Simulation summary

SrSnSi₃O₉ (P-6c2, hexagonal); DFT-HSE06; electronic permittivity 2.65; refractive index 1.63; birefringence 0.009; reflectance below the gap 0.057; electronic polarisability 15.9 Å³ per formula unit